PbHfZn₂O₆ in R3, No. 146; DFT-PBEsol; volume: 11.8 Å³ per atom
ZnCdS₂ in P3m1, No. 156, biaxial ε_∥ = +1%, (0001) plane; Stillinger-Weber (force field); volume: 22.4 Å³ per atom